Calculated properties

NRuZr (space group P4/nmm) by optB88-vdW -> D(E) averaged from about 0.2 eV below to about 0.2 eV above EF 0.755 states/eV per atom
SnV2 (space group I4/mmm), +1% biaxial strain parallel to (100) by WC -> D(E) averaged from about 0.2 eV below to about 0.2 eV above EF 0.691 states/eV per atom, Fermi-surface average of vF 3.177 10⁵ m/s
inverse Heusler Fe2CoSi (space group F-43m), +1.5% biaxial strain in the (001) plane, other dimensions held by DFT (PBEsol) -> D(E) averaged from about 0.2 eV below to about 0.2 eV above EF 0.427 states/eV per atom, Fermi-surface average of vF 3.933 10⁵ m/s, spin polarisation near the Fermi level 45.32 %, largest on-site spin moment 2.653 Bohr magnetons, energy relative to the unstrained structure 7.652 meV per atom, mean in-plane stress σ∥ (positive = tensile) 7.417 GPa
B3N2As (space group P3m1) by HSE06 hybrid DFT -> D(E) averaged from about 0.2 eV below to about 0.2 eV above EF 0.050 states/eV per atom